ordered Ga0.125Al0.875N in Cm, No. 8, interstitial manganese atom (Mn_{i}), chemically ordered alloy / r2SCAN (remark: a lower state may be missing) / Mn site-projected magnetic moment inside the PAW augmentation sphere, defect charge +3: 1.79 Bohr magnetons / Mn site-projected magnetic moment inside the PAW augmentation sphere, defect charge 0: 2.66 Bohr magnetons / Mn site-projected magnetic moment inside the PAW augmentation sphere, defect charge -2: 2.74 Bohr magnetons